First-principles data

We ran RPBE//rev-vdW-DF2 on cyclo[CH2CH2CH2CH2CH2](ads) → cyclo[CH2CH2CH2CH2CH](ads) + H(ads) on Al/Cu-terminated CuAl(001) (η2 phase, axes b < c < a) and found that its transition-state energy relative to the gas-phase reactant is 1.64 eV. When COOH adsorbed on Ir(111) with a precoverage of 3.9 CO nm⁻² (1.03 nm² surface supercell) is calculated with r2SCAN+rVV10//rev-vdW-DF2 (remark: the same calculation in rev-vdW-DF2 missed its lab check on clean surfaces), the ΔEf (vs. H2O(g), CH4(g), H2(g)) is 1.18 eV and the ΔΔE_ads vs. clean surface (positive = weaker binding) is 0.14 eV. We ran r2SCAN ΔSCF on r2SCAN+rVV10 geometries on a Ti atom (bonded to 4 I, and to 4 Mo of the surface) of intact adsorbed TiI4 on bare Mo(110) (coverage 0.89 per nm²) (remark: its lab check passed, but had no case like this; partly dissociated, with a bond stretched by over 18%; its calibration, in a metal, may not carry over; at best metastable, as a reacted form is lower; less sure for a transition metal in a compound) and found that its binding energy of the Ti 2p3/2 photoemission line (zero at the Fermi level, calibrated using one measured line) is 453.84 eV. When solute Mn atoms in hexagonal Os (P6_3/mmc) is calculated with RPBE on r2SCAN geometries (remark: the same calculation in r2SCAN missed its lab check on differences between solutes), the equilibrium vacancy-mechanism diffusion activation energy Q, measured from its lowest-energy site is 5.82 eV. When a V_Si-2H complex near the Si2N2O/Si(001) interface (3.5 Å from interface 1 on the Si side) is calculated with TASK (remark: one site in one model; includes a wider rearrangement of the stack; a broken-symmetry spin state; the same calculation in HSE06 missed its lab check), the 0/-1 trap level above the silicon valence band edge is 0.53 eV. We ran r2SCAN+rVV10 on perovskite-phase CaTiO3 with Nd occupying 3 of the Ca sites and Al occupying 3 of the Ti sites in 8 formula units (single stress-free SQS cell, P1, axes apc ≤ bpc ≤ cpc) (remark: not checked against measurements) and found that its lattice constant a is 3.784 Å, its unit cell parameter b is 3.793 Å, its c-axis length is 3.799 Å and its V per formula unit is 54.53 Å³. We ran HSE06 ΔSCF on r2SCAN+rVV10 geometries on an S atom (bonded to 2 C, and to Hf of the surface) of intact adsorbed thiophene on pristine (-111) facet of m-HfO2 (at a coverage of 0.76/nm²) (remark: not checked against measurements) and found that its core-level S 2p3/2 binding-energy shift (relative to S bonded to 2 C in gaseous thiophene) is -0.11 eV. We ran PBEsol on HSE06 geometries on the vacancy–Sn complex (VAs–SnGa) in ZB GaAs (charge +1, spin 1/2, about Cs symmetry, nucleus: As with 4 Ga at 2.44 to 2.48 Å, 2.48 Å from the atom with the most spin, mean of 2 alike) (remark: this charge is never the stable one; the sign means little, as η is near 1) and found that its arsenic-75 quadrupolar coupling constant CQ is 20.7 MHz.